Computed values

| Crystal | Space group | Method | E_form [eV/atom] | experimental value |
|---|---|---|---|---|
| tetragonal Na₂Mg₂Zr₄Ru₃ | No. 139 | r²SCAN | -0.32 | - |
| scheelite CaWO₄ | - | r²SCAN | -2.88 | formation enthalpy -387 kcal/mol, or -2.8 eV/atom (298 K) |
| rhombohedral CsHf₈N₁₀ | No. 166 | r2SCAN+rVV10 | -1.83 | - |
| Ta2CAs2 | P-3m1 | r²SCAN | -0.40 | - |
| orthorhombic ScVO₄ | No. 63 | r2SCAN+rVV10 | -3.17 | - |
| orthorhombic Be₂SiC₂ | No. 73 | r²SCAN | -0.10 | - |
| tetragonal NaNb₆Ge₆Sb₆ | No. 129 | r2SCAN+rVV10 | -0.38 | - |
| orthorhombic LiTa₄B₅ | No. 63 | r²SCAN | -0.58 | - |
| tetragonal K₂Ba₃Zr₂Nb₁₄O₂₃F₂ | No. 139 | r²SCAN | -2.75 | - |
| Sr7Ca2O9 | P2/m | r²SCAN | -2.97 | - |
| orthorhombic K₂PdS | No. 63 | HSE06 | -0.87 | - |
| orthorhombic Ca₃TeSe₂ | No. 59 | r2SCAN+rVV10 | -2.18 | - |
| Pd3Tl | Pm-3m | r²SCAN | -0.21 | - |
| MoHg7P13 | P-3 | r²SCAN | 0.10 | - |
| trigonal Li₃Ag₁₅SbBr₁₇ | No. 157 | r2SCAN+D4 | -0.51 | - |
| monoclinic ZrMoO₄ | No. 14 | SCAN | -2.90 | - |
| monoclinic CuAlGeSiP₄ | No. 7 | r²SCAN | -0.33 | - |
| NaZnInSeS2 | R3m | r²SCAN | -1.00 | - |
| trigonal Hf₃Sn₂C₂ | No. 164 | r²SCAN | -0.76 | - |
| hexagonal Zr₃C₂As₂ | No. 194 | r²SCAN | -0.81 | - |
| tetragonal GaTaTe | No. 129 | r²SCAN | -0.25 | - |
| HfSn2O6 | Cmmm | r²SCAN | -2.50 | - |
| orthorhombic Ru₂GaAlGe | No. 63 | r2SCAN-L | -0.41 | - |
| tetragonal Cs₂MgCl₄ | No. 139 | r²SCAN | -2.27 | - |
| rhombohedral Ta₃V₆Hg₂B₁₆ | No. 166 | r²SCAN | -0.67 | - |
| trigonal Na₆Zr₁₄N₂₁ | No. 147 | r²SCAN | -1.56 | - |
| C2SF6 | P-1 | r2SCAN+rVV10 | -1.15 | - |
| orthorhombic TiNb₂B₄ | No. 71 | r²SCAN | -0.95 | - |
| monoclinic AcNbO₄ | No. 13 | r2SCAN+rVV10 | -3.45 | - |
| Ba3In2Ge2Br2 | P63/mmc | r2SCAN+rVV10 | -1.21 | - |
| tetragonal TiWAl₂ | No. 139 | r²SCAN | -0.26 | - |
| rhombohedral LuZn₈Co₁₅S₃₂ | No. 166 | HSEsol | -0.76 | - |